Computed values

1. clean TiN(100) vs. a-Al2O3 with 7.2 OH/nm², initial uptake of MoO2Cl2 after the inhibitor butyltrihydroxysilane (100 Pa; a full layer wherever it stays), precursor at 10 Pa: transition-state theory on r²SCAN+rVV10 (no better than guessing on published processes) (remark: this method missed its lab check on sticking probabilities; first steps on ideal surfaces, not a film's selectivity; one patch of a glass that a learned potential made; the limits are for a further step that takes 1 s or no time; the slab has a lower form; this approach missed its lab check on selectivity; uptake on Al2O3 may be too high; uptake on TiN(100) is rough) lower limit of log10 of the uptake rate on TiN(100) over that on Al2O3 at 250 °C -31.2, lower limit of log10 of the uptake rate on TiN(100) over that on Al2O3 at 400 °C -27.6, upper estimate of the log10 relative uptake rate, TiN (100) versus Al2O3, at 250 °C -19.9, upper estimate of the log10 relative uptake rate, TiN (100) versus Al2O3, at 400 °C -15.9